compound; symmetry; system; theory; calculated energy band gap [eV]
Gd1.25Y0.75Ti2O7; Fd-3m, cubic; randomly substituted solid solution; HSE06 hybrid DFT; 4.45
Pb0.933Ge0.067Se; Fm-3m; random alloy; HSE06 hybrid DFT; 0.82
alpha-quartz-type gallium arsenate; -; -; r2SCAN meta-GGA; 4.13
EuCuOSe; P4/nmm; -; r2SCAN meta-GGA; 0.00